DFT results

formula	space group	functional	result
molybdenum tetrafluoride (MoF₄)	Fddd, orthorhombic	r2SCAN+rVV10	bulk modulus 99 GPa
GdLuSeS	R3m	r2SCAN meta-GGA	density 8.37 g/cm³; energy above competing phases -2 meV/atom; cohesive energy 5.51 eV/atom; states at Fermi level 0.33 per eV per atom
K₂GdO₃	P2/m, monoclinic	r2SCAN meta-GGA	magnetic moment 0.00 μB/atom
calcium fluorosilicate (CaSiF₆)	R3̄, rhombohedral	r2SCAN meta-GGA	bulk modulus 12 GPa